First-principles data

compound & space group & case & method & remark & result \\
\hline
Al$_{3}$CuHf$_{2}$ & Cm & neutral Al-site vacancy (next to 2 Al and 1 Cu), 36-atom cell & PBE & - & DOS within ~0.4 eV of E$_{F}$ 0.443 states/eV per atom \\
Sc3B5AsP7 & Pm & - & PBEsol & - & DOS within ~0.4 eV of E$_{F}$ 0.274 states/eV per atom; formation energy referenced to the Pm phases of Sc$_{3}$B$_{5}$As$_{8}$ and Sc$_{3}$B$_{5}$P$_{8}$ 28.97 meV/atom \\
WTaS$_{2}$Se$_{2}$ & P3m1 & - & PBE+D3(BJ) & - & DOS within ~0.4 eV of E$_{F}$ 0.352 states/eV per atom \\
rock-salt GeC & Fm$\bar{3}$m & N replacing C, 1 in 16 & GFN1-xTB (tight binding) & - & DOS within ~0.4 eV of E$_{F}$ 0.365 states/eV per atom \\
TaNb2N3 & Amm2 & - & optB88-vdW & - & DOS within ~0.4 eV of E$_{F}$ 0.143 states/eV per atom \\
BiAu$_{3}$Ag$_{2}$ & R32 & - & LDA & doubtful: it relaxed to a cell whose proportions differ from the given one's by over 8% & DOS within ~0.4 eV of E$_{F}$ 0.326 states/eV per atom; formation energy referenced to the R32 phases of Au$_{5}$Bi and Ag$_{5}$Bi -22.04 meV/atom \\
SnSi$_{3}$C$_{2}$Ge$_{2}$ & P3m1 & Sb replacing Sn, 1 in 4 & PBE+D3 & - & DOS within ~0.4 eV of E$_{F}$ 0.169 states/eV per atom \\
RuO$_{2}$ & P4$_{2}$/mnm & neutral interstitial C atom, 24-atom cell & vdW-DF-cx & - & DOS within ~0.4 eV of E$_{F}$ 0.514 states/eV per atom \\
Rh$_{2}$SbSe$_{8}$ & P$\bar{1}$ & - & PBE & - & DOS within ~0.4 eV of E$_{F}$ 0.394 states/eV per atom; Voigt–Reuss–Hill shear modulus 28.14 GPa; modulus of elasticity (Hill average) 72.13 GPa; largest normal-mode wavenumber at the simulation cell's Brillouin-zone center 227.5 cm⁻¹; polycrystalline Poisson's ratio ν (Hill average) 0.282; polycrystalline longitudinal sound velocity 3.814 km s⁻¹ \\
Cu$_{4}$CsAs$_{3}$ & P4/mmm & - & LDA & - & DOS within ~0.4 eV of E$_{F}$ 0.506 states/eV per atom \\
Sn$_{3}$Cu$_{2}$Ag$_{10}$Sb & Pm & neutral Sb-on-Sn antisite defect (site 3 of 3), 32-atom cell & PBEsol & - & DOS within ~0.4 eV of E$_{F}$ 0.242 states/eV per atom \\
Sn$_{2}$Ge$_{3}$ & Cm & As replacing Ge (site 6 of 6), 1 in 18 & r²SCAN & - & DOS within ~0.4 eV of E$_{F}$ 0.122 states/eV per atom \\
face-centered cubic Ru & - & substitutional Ir, 1 in 27 & PBEsol & - & DOS within ~0.4 eV of E$_{F}$ 0.994 states/eV per atom \\
Si$_{2}$CGe & P6$_{3}$mc & - & PBE & - & DOS within ~0.4 eV of E$_{F}$ 0.197 states/eV per atom \\
PdPt$_{3}$Si$_{4}$ & Pm & As replacing Si (site 3 of 4), 1 in 16 & PBEsol & - & DOS within ~0.4 eV of E$_{F}$ 0.269 states/eV per atom \\
tetragonal Al$_{3}$Zr & - & Ta replacing Zr, 25% Ta & r²SCAN & - & DOS within ~0.4 eV of E$_{F}$ 0.258 states/eV per atom \\
NiRu & R$\bar{3}$m & Al replacing Ni, 1 in 16 & LDA & - & DOS within ~0.4 eV of E$_{F}$ 1.450 states/eV per atom \\
IrO2 & P42/mnm & neutral H interstitial, 24-atom cell & PBE & - & DOS within ~0.4 eV of E$_{F}$ 0.461 states/eV per atom \\
MnNiP & P-62m & Cu substituting for Ni, 16.7% Cu & LDA & - & DOS within ~0.4 eV of E$_{F}$ 0.699 states/eV per atom; net spin magnetic moment per cell 12.18 μ_B; maximum spin magnetic moment on a single atom 2.126 μ_B \\
Al$_{2}$Ru$_{2}$TaTi & Pmm2 & - & PBE & - & DOS within ~0.4 eV of E$_{F}$ 0.527 states/eV per atom \\
Hf3CoRu2B3 & Amm2 & - & LDA & doubtful: the average over energy may be far from the value at the Fermi level itself, and can even change the other way & DOS within ~0.4 eV of E$_{F}$ 0.307 states/eV per atom \\
HfZrMo4 & F-43m & W substituting for Mo, 25% W & WC & - & DOS within ~0.4 eV of E$_{F}$ 0.563 states/eV per atom \\
TaW5Mo2 & Pm & - & PBEsol & - & DOS within ~0.4 eV of E$_{F}$ 0.458 states/eV per atom \\
Nb$_{5}$TaZr$_{2}$N$_{5}$ & Pmm2 & neutral Zr-site vacancy (5-fold site), 26-atom cell & r²SCAN & - & DOS within ~0.4 eV of E$_{F}$ 0.519 states/eV per atom \\
CrHf$_{2}$N$_{3}$ & P$\bar{3}$m1 & Zr replacing Hf, 12.5% Zr & PBE & - & DOS within ~0.4 eV of E$_{F}$ 0.325 states/eV per atom; DOS spin polarization near E$_{F}$ -9.37 %; net spin magnetic moment per cell 8.01 μ_B; maximum spin magnetic moment on a single atom 1.878 μ_B \\
β-TiCl$_{3}$ & - & neutral Cl interstitial, 24-atom cell & LDA & doubtful & DOS within ~0.4 eV of E$_{F}$ 0.348 states/eV per atom; net spin magnetic moment per cell 0.000 μ_B \\
Cd2SSe & R-3m & As substituting for S, 25% As & PW91 & - & DOS within ~0.4 eV of E$_{F}$ 0.222 states/eV per atom \\
Sn2SiC & R3m & neutral Sn vacancy (4-fold site), 28-atom cell & PBE & - & DOS within ~0.4 eV of E$_{F}$ 0.194 states/eV per atom \\
NiCoSi$_{4}$ & P4/mmm & neutral Si-on-Co antisite defect, under -1% of biaxial strain in the (001) plane, 24-atom cell & LDA & - & DOS within ~0.4 eV of E$_{F}$ 0.267 states/eV per atom \\
In$_{2}$CuTe$_{4}$ & I$\bar{4}$ & Zn replacing In (site 1 of 2), 1 in 10 & PBEsol & doubtful & DOS within ~0.4 eV of E$_{F}$ 0.474 states/eV per atom \\
MoAlB MAB phase & Cmcm & Cl substituting for B, 1 in 10 & r²SCAN & - & DOS within ~0.4 eV of E$_{F}$ 0.248 states/eV per atom \\
TaNbN2 & P-6 & B substituting for N, 1 in 18 & PBEsol & - & DOS within ~0.4 eV of E$_{F}$ 0.127 states/eV per atom \\